First-principles data

the gas-phase abstraction ZnCl2 + H → ZnCl + HCl by ωB97X-D3(BJ) -> entropy of reaction at 298 K and 1 bar 42.4 J/(mol K), zero-point vibrational energy contribution to the heat of reaction 13.6 kJ/mol
gas-phase reaction Hf(CH3O)3Cp + HOSiH2OSiH2OH → Hf(OSiH2OSiH2OH)(CH3O)2Cp + CH3OH, second reactant: a molecular model of a pair of neighbouring silanols; surface modeled: silica by ωB97X-D3(BJ) (remark: the new group bends back onto the metal, which a surface may not allow) -> entropy of reaction at 298 K and 1 bar -69.4 J/(mol K), zero-point vibrational energy contribution to the heat of reaction 5.9 kJ/mol
the gas-phase ligand exchange Ir(C2H4)2Cp + AlH3 → IrH(C2H4)2 + AlH2Cp by ωB97X-D3(BJ) -> entropy of reaction at 298 K and 1 bar 49.1 J/(mol K), zero-point vibrational energy contribution to the heat of reaction -0.3 kJ/mol
the gas-phase insertion SiH(CH3)3 + SiHCl → CH3Si(CH3)2SiH2Cl by ωB97X-D3(BJ) -> entropy of reaction at 298 K and 1 bar -157.6 J/(mol K), zero-point vibrational energy contribution to the heat of reaction 9.7 kJ/mol
gas-phase reaction Al(CH3CH(CH3)O)(CH3)2 + Si(NH2)4 → Al(NHSi(NH2)3)(CH3CH(CH3)O)(CH3) + CH4, second reactant: a molecular model of an amino group; surface modeled: silicon nitride by ωB97X-D3(BJ) (remark: the new group bends back onto the metal, which a surface may not allow) -> entropy of reaction at 298 K and 1 bar -63.5 J/(mol K), zero-point vibrational energy contribution to the heat of reaction 2.7 kJ/mol
gas-phase reaction Al(CH3CH(CH3)O)(CH3)2 + cyclo[NHSiH2NHSiH2] → Al(cyclo[NSiH2NHSiH2])(CH3)2 + CH3CH(CH3)OH, second reactant: a molecular model of a silazane ring of two Si; surface modeled: silicon nitride by ωB97X-D3(BJ) (remark: a structure keeps a stray imaginary mode) -> entropy of reaction at 298 K and 1 bar -3.6 J/(mol K), zero-point vibrational energy contribution to the heat of reaction 1.1 kJ/mol
gas-phase abstraction Ru(PhEt)(chd) + H → Ru(cyclo[CH2CHCHCHCHCH])(PhEt) + H2, PhEt: ethylbenzene, chd: 1,3-cyclohexadiene by ωB97X-D3(BJ) -> entropy of reaction at 298 K and 1 bar 28.7 J/(mol K), zero-point vibrational energy contribution to the heat of reaction -10.5 kJ/mol
exchange reaction TaCl5(g) + Al(N(CH3)2)3(g) → Ta(N(CH3)2)Cl4(g) + Al(N(CH3)2)2Cl(g) by ωB97X-D3(BJ) -> entropy of reaction at 298 K and 1 bar 32.8 J/(mol K), zero-point vibrational energy contribution to the heat of reaction 1.3 kJ/mol
the gas-phase ligand exchange MoO2Cl2 + Al(N(CH3)2)3 → MoO2(N(CH3)2)Cl + Al(N(CH3)2)2Cl by ωB97X-D3(BJ) -> entropy of reaction at 298 K and 1 bar 20.9 J/(mol K), zero-point vibrational energy contribution to the heat of reaction 1.3 kJ/mol
gas-phase reaction HfCp2Cl2 + B(OH)(OSiH3)2 → Hf(OB(OSiH3)2)CpCl2 + CpH, second reactant: a molecular model of boron's hydroxyl; surface modeled: silica by ωB97X-D3(BJ) -> entropy of reaction at 298 K and 1 bar 21.4 J/(mol K), zero-point vibrational energy contribution to the heat of reaction -7.9 kJ/mol
gas-phase reaction Ru(cymene) + Si(OH)4 → RuH(OSi(OH)3)(cymene), second reactant: a molecular model of a silanol, in a model with no Si-H; surface modeled: silica; cymene: p-cymene by ωB97X-D3(BJ) (ωB97X-V for some structures) -> entropy of reaction at 298 K and 1 bar -205.0 J/(mol K), zero-point vibrational energy contribution to the heat of reaction 4.9 kJ/mol
oxidative addition Rh(acac)(CO) (g) + CH3OH (g) → RhH(CH3O)(acac)(CO) (g), acac: acetylacetonate by ωB97X-D3(BJ) (remark: a species has a lower, rearranged form) -> entropy of reaction at 298 K and 1 bar -167.6 J/(mol K), zero-point vibrational energy contribution to the heat of reaction -2.0 kJ/mol
gas-phase formation of Zr(NH2NH)Cl3 and HCl from ZrCl4 and N2H4 by protonolysis by ωB97X-D3(BJ) -> entropy of reaction at 298 K and 1 bar -6.7 J/(mol K), zero-point vibrational energy contribution to the heat of reaction -11.7 kJ/mol
the gas-phase protolysis Co(tmeda)Cl2 + HI → Co(tmeda)ClI + HCl, tmeda: tetramethylethylenediamine by ωB97X-D3(BJ) -> entropy of reaction at 298 K and 1 bar -0.5 J/(mol K), zero-point vibrational energy contribution to the heat of reaction 2.7 kJ/mol
gas-phase oxidative addition Ru(chd)(CO)2 + SiH2Cl2 → Ru(SiH2Cl)(chd)Cl(CO)2, chd: 1,3-cyclohexadiene by ωB97X-D3(BJ) -> entropy of reaction at 298 K and 1 bar -174.9 J/(mol K), zero-point vibrational energy contribution to the heat of reaction 5.0 kJ/mol
the gas-phase reaction CH3C(O)OH + Si(CH3)(OSiH3)3 → CH4 + Si(OSiH3)3(OC(O)(CH3)), second reactant: a molecular model of a methyl; surface modeled: a low-k organosilicate by ωB97X-D3(BJ) -> entropy of reaction at 298 K and 1 bar -38.0 J/(mol K), zero-point vibrational energy contribution to the heat of reaction -2.7 kJ/mol